First-principles data

| Formula | Symmetry | Case | Functional | Remark | Surface energy per unit area [J/m2] |
|---|---|---|---|---|---|
| As2 Ga2 In1 Sb1 | Cm, monoclinic | (010) slab, thickness t = 10.5 Å | optPBE-vdW | doubtful: it includes the strain energy of another functional's geometry | 0.57 |
| Cd2 Mg1 Te3 | Cmc2_1, orthorhombic | (110) slab, thickness t = 13.5 Å | r2SCAN | - | 0.28 |
| FeRhPd | P4/nmm | (100) surface, 4.0 Å film | PET-OMat-S (machine-learned potential) | - | 2.01 |
| C3 Ta1 V1 W1 | P3m1, trigonal | (11-20) slab, thickness t = 6.1 Å | r2SCAN | - | 2.90 |
| Cd1 Hg1 Mg1 Te3 | Cm, monoclinic | (010) slab, thickness t = 6.9 Å | SCAN+rVV10 | doubtful: it includes the strain energy of another functional's geometry | 0.35 |
| MnAu2Zn | Fm-3m | (110) surface, 4.4 Å film | MACE-MPA-0 (machine-learned potential) | - | 0.78 |
| La1 Ni2 Zn5 | Immm, orthorhombic | (010) slab, thickness t = 7.2 Å | r2SCAN | - | 1.27 |
| Ni1 S1 Se1 | P2_13, cubic | (001) slab, thickness t = 14.2 Å | optB86b-vdW | doubtful: it includes the strain energy of another functional's geometry | 0.57 |
| Fe1 Hf4 Si1 | P4/mcc, tetragonal | (101) slab, thickness t = 8.2 Å | r2SCAN+rVV10 | - | 2.33 |
| Ba3Al2Sn2 | Immm | (100) surface, 6.9 Å film | HSE06 | doubtful: it includes the strain energy of another functional's geometry | 0.75 |
| Cd2 Mg2 S5 Zn1 | Imm2, orthorhombic | (100) slab, thickness t = 8.0 Å | HSE12s+SOC | doubtful: it includes the strain energy of another functional's geometry | 0.51 |
| N1 Zr3 | R-3c, rhombohedral | (10-10) slab, thickness t = 8.1 Å | HSE06 | doubtful: it includes the strain energy of another functional's geometry | 2.08 |
| Fe4 Mn3 | R3m, rhombohedral | (11-20) slab, thickness t = 4.9 Å | MACE-MPA-0 (machine-learned potential) | not the ground state | 2.70 |
| In1 Se3 Y1 | P2_1/m, monoclinic | (100) slab, thickness t = 20.9 Å | MACE-MPA-0 (machine-learned potential) | - | 0.17 |
| Zr3RuFe2 | P4/mmm | (101) surface, 6.0 Å film | HSE06 | doubtful: it includes the strain energy of another functional's geometry | 2.15 |
| BiSO3F | P21/m | (110) surface, 7.6 Å film | LDA | doubtful: it includes the strain energy of another functional's geometry | 0.43 |
| Al1 In1 Mg1 | P4/nmm, tetragonal | (100) slab, thickness t = 9.3 Å | LDA | doubtful: it includes the strain energy of another functional's geometry | 0.70 |
| Co4PtAl5 | P4/mmm | (110) surface, 4.0 Å film | HSE06 | doubtful: it includes the strain energy of another functional's geometry | 1.46 |
| Ir1 Sc1 Y1 | Pnma, orthorhombic | (001) slab, thickness t = 17.1 Å | r2SCAN+rVV10 | doubtful: it includes the strain energy of another functional's geometry | 1.37 |
| Mg1 Pb1 S2 | R-3m, rhombohedral | (11-20) slab, thickness t = 3.9 Å | r2SCAN+rVV10 | - | 0.39 |
| Mg1 Pt2 Sn3 Sr2 | Cm, monoclinic | (010) slab, thickness t = 4.4 Å | vdW-DF3-opt1 | doubtful: it includes the strain energy of another functional's geometry | 0.99 |
| Ti3CoPd2 | P4/mmm | (110) surface, 7.9 Å film | MACE-MPA-0 (machine-learned potential) | - | 1.72 |
| Hg1 I2 Pb2 S2 | C2/m, monoclinic | (010) slab, thickness t = 4.4 Å | r2SCAN | - | 0.16 |
| hexagonal CrSi2 | - | (0001) slab, thickness t = 6.3 Å | rSCAN | doubtful: it includes the strain energy of another functional's geometry | 1.98 |